In the lab, In (phase not stated) shows a work function of 4.12 eV (polycrystal or average over low-index faces). We ran PBEsol on the (001) surface of In (Cmce) (12.6 Å film) and found that its work function φ is 4.04 eV.

We ran LDA on a free-standing 2D crystal of Ni2P2S3Te3 (Cm) (2 layers thick) (remark: doubtful) and found that its work function φ is 4.91 eV.